DFT results

- tetragonal ordered Ta0.5Nb0.5W3 (space group P4/mmm, no. 123): MACE-MPA-0 (machine-learned potential) elastic constant C44 109.5 GPa, Poisson's ratio (Hill average) 0.334, longitudinal speed of sound in a polycrystal 5.489 km/s, transverse speed of sound in a polycrystal 2.742 km/s, elastic Debye temperature 359.6 K
- cubic CdAg3 (space group Pm-3m, no. 221), on the lattice of Ag3In: DFT (PBEsol) density of states within about 0.2 eV of the Fermi level 0.270 states/eV per atom, mean Fermi velocity 12.71 10⁵ m/s
- tetragonal Sc2Sr3O5Te (space group P4/mmm, no. 123): DFT (PBEsol) (remark: doubtful: two programs disagree under PBEsol) birefringence (extraordinary less ordinary index) -0.025
- orthorhombic Ni5Hf (space group Cmmm, no. 65), -1.5% biaxial strain in the (100) plane: r2SCAN meta-GGA lowest optical phonon at the zone centre (negative if imaginary) 123.1 cm⁻¹